Formula & Space group & System & Functional & Remark & Result \\
\hline
spinel CdIn2O4 & Fd-3m & neutral Na interstitial, 28-atom cell, from the pure elements & r2SCAN & doubtful: it includes the strain energy of another functional's geometry & ΔE_f 0.6 eV \\
MgRbSbBr6 & No. 149 & - & HSEsol & - & calculated band gap E_g 3.7 eV \\